Calculated properties

| compound | case | theory | remark | bond dissociation energy at 0 K [eV] |
|---|---|---|---|---|
| the gas-phase dissociation N2O → N2 + O | parent molecule: nitrous oxide | CCSD(T)//ωB97X-D3(BJ) | not checked against measurements | 1.57 |
| the gas-phase dissociation N2H → N2 + H | parent molecule: diazenyl radical | r2SCAN-D4//ωB97X-D3(BJ) | not checked against measurements; the neutral has a lower form | -0.04 |
| the gas-phase dissociation Cu(CO)2 → Cu(CO) + CO | - | CCSD(T)//ωB97X-D3(BJ) | not checked against measurements | 1.19 |
| gas-phase dissociation MoO(Me-amd)2 → Mo(Me-amd)2 + O | Me-amd: N,N'-dimethylacetamidinato | ωB97M-V//ωB97X-D3(BJ) | not checked against measurements | 6.95 |
| RuCl3(NH2) → RuCl3 + NH2 (gas phase) | - | r2SCAN-D4//ωB97X-D3(BJ) | not checked against measurements | 2.39 |
| TaCl5(CO) → TaCl4(CO) + Cl (gas phase) | - | r2SCAN-D4//ωB97X-D3(BJ) | not checked against measurements | 3.50 |
| gas-phase dissociation GeH3(SMe) → GeH3 + SMe | - | PBE0-D3(BJ)//ωB97X-D3(BJ) | not checked against measurements | 3.09 |
| gas-phase dissociation guan → (CH3)2NCNCH(CH3)2 + NiPr | parent molecule: the neutral radical of the N,N'-diisopropyl-2-dimethylamidoguanidinato ligand | ωB97M-V//ωB97X-D3(BJ) | not checked against measurements | 3.32 |
| TeCl(NCO) → TeCl + NCO (gas phase) | - | B2GP-PLYP-D3(BJ)//ωB97X-D3(BJ) | not checked against measurements | 2.57 |
| the gas-phase dissociation PClBr2 → PClBr + Br | - | B2GP-PLYP-D3(BJ)//ωB97X-D3(BJ) | not checked against measurements | 2.54 |
| C2H5I → CH2ICH2 + H (gas phase) | parent molecule: iodoethane | CCSD(T)//ωB97X-D3(BJ) | not checked against measurements | 4.08 |
| gas-phase dissociation TiCpBr2 → TiBr2 + Cp | - | PBE0-D3(BJ)//ωB97X-D3(BJ) | not checked against measurements | 3.98 |
| gas-phase dissociation CoMe(CO)3 → Co(CO)3 + CH3 | - | B2GP-PLYP-D3(BJ)//ωB97X-D3(BJ) | not checked against measurements; the double hybrid and the other functionals disagree; a ground state's spin is unsure; spin-contaminated | 2.89 |
| gas-phase dissociation guan → (CH3)2CHNC(N(CH3)2)NC(CH3)2 + H | parent molecule: the neutral radical of the N,N'-diisopropyl-2-dimethylamidoguanidinato ligand | ωB97M-V//ωB97X-D3(BJ) | not checked against measurements | 1.10 |
| LuI3 → LuI2 + I (gas phase) | - | B2GP-PLYP-D3(BJ)//ωB97X-D3(BJ) | not checked against measurements | 3.82 |
| the gas-phase dissociation GeH2(OH)2 → GeH2(OH) + OH | - | PBE0-D3(BJ)//ωB97X-D3(BJ) | not checked against measurements | 4.29 |